tetragonal AuCu2GeTe4 in I-42m, neutral Ge self-interstitial (Ge_{i}), 32-atom simulation cell
functional: DFT-r2SCAN
maximum host-atom displacement: 0.260 Å